Computed values

| formula | space group | functional | result |
|---|---|---|---|
| triclinic Cu2MnO6Pa | P1, no. 1 | r2SCAN | average spin moment per Mn atom including induced moments 3.92 Bohr magnetons |
| orthorhombic Mg2O8OsPu | Cmmm, no. 65 | r2SCAN | V/N 11.7 A^3/atom |
| tetragonal Br4Cl2Cs2Mn | I4/mmm, no. 139 | r2SCAN+U+rVV10 | energy above the hull (EAH) 46 meV atom⁻¹; mass density 4.18 g/cm3 |
| tetragonal In2PPt8 | P4/mmm, no. 123 | r2SCAN | Fermi-level density of states 0.45 per eV per atom |